1. Pt₂CoW (#63): r²SCAN net magnetic moment μ 0.49 μB per atom
2. ZnSrO₂ (101̄0) surface (#152), 11.4 Å thick layer: GGA-PBEsol E_vac − E_VBM 4.45 eV
3. D022 Al₃Ta, Li atom occupying a Ta lattice site (LiTa), 1 out of 9: r²SCAN a-axis lattice constant 3.841 Å, c-axis length 8.510 Å, average nearest-neighbor distance at the 12-coordinate dopant site 2.822 Å, relative change in volume per atom 0.347 %
4. RhCaP (#198): HISS electronic DOS in a window of about ±0.4 eV centered on the Fermi energy 0.198 states/eV per atom
5. Mg4Rh2Ag3 (P-3m1), neutral Ag-on-Rh antisite, 36-atom cell: TM electronic DOS in a window of about ±0.4 eV centered on the Fermi energy 0.321 states/eV per atom
6. Pd₅TiSi (#123), neutral Ti antisite on the Pd site (TiPd) (12-fold site), relative to the pure elements, supercell of 28 atoms: r²SCAN defect formation enthalpy ΔH_f 1.18 eV
7. Sn3TeSe8, Bi substituting for Se (next to 3 Sn) in a sheet, 1 in 24: rVV10 (remark: doubtful) E_vac − E_F 5.75 eV
8. rhombohedral Al₈Mn₅, Mg atom occupying an Al lattice site (MgAl) (next to 9 Al and 3 Mn), 1 out of 16: HSE (remark: doubtful) substitution energy E_sub 0.46 eV
9. NbOBr₂, In atom occupying a Nb lattice site (InNb) in a sheet, 1 out of 8: PET-OMAD-S (machine-learned potential) substitution energy E_sub 2.38 eV
10. RhAl3 (P63/mmc), (11-20) surface, 6.4 Å film: GGA-PBEsol surface formation energy 1.41 J/m²
11. CoNi₆Ru₅ (#71): GGA-PBEsol average volume per atom 11.7 A^3/atom
12. AuZr₂C (001) surface (#63), 4.7 Å thick layer: r²SCAN electronic DOS in a window of about ±0.2 eV centered on the Fermi energy 0.651 states/eV per atom
13. Ni₂ZrSi₂ (#139), In atom occupying a Si lattice site (InSi), 1 out of 10: PET-OMAD-S (machine-learned potential) substitution energy E_sub 2.49 eV
14. TlPS₃ (110) surface (#71), 10.2 Å thick layer: r²SCAN E_vac − E_VBM 5.94 eV
15. Ga₂Ti₂Hf (#127): PET-OMAD-S (machine-learned potential) formation energy from the elements -0.47 eV atom⁻¹
16. CoPd3 (I4/mmm): GGA-PBEsol average volume per atom 13.7 A^3/atom
17. WIrO₅ (#38), neutral Ir vacancy (VIr), 28-atom supercell: vdW-DF-cx electronic DOS in a window of about ±0.4 eV centered on the Fermi energy 0.266 states/eV per atom
18. MgZn2O3 (C2221), (110) surface, 12.9 Å film: HSE surface formation energy 1.88 J/m²
19. LiH₂AsOF₆ (#74), Mg atom occupying a Li lattice site (MgLi), 1 out of 4: r²SCAN+rVV10 (remark: doubtful: it includes the strain energy of another functional's geometry) substitution energy E_sub -0.20 eV
20. Co₃Rh₃Ir₃V₂Ta (#2): HSE calculated VBM–CBM gap 0.00 eV
21. NbWSnS6 (Cm), sheet, 2 layers: DFT-LDA calculated VBM–CBM gap 0.00 eV
22. Ga₂In₂Ca (100) surface (#139), 6.8 Å thick layer: mTASK electronic DOS in a window of about ±0.2 eV centered on the Fermi energy 0.418 states/eV per atom
23. ordered Ti₂In₀.₅Ga₀.₅ (#12): GGA-PBEsol electronic DOS in a window of about ±0.2 eV centered on the Fermi energy 0.836 states/eV per atom, Hill shear modulus 59.13 GPa, aggregate Young's modulus Y (VRH) 152.6 GPa, VRH Poisson's ratio 0.290, polycrystalline longitudinal sound velocity 5.678 km/s, transverse sound velocity v_t of the polycrystalline aggregate 3.087 km/s
24. AlPd₃PtNi₃ (#15): HSE calculated VBM–CBM gap 0.00 eV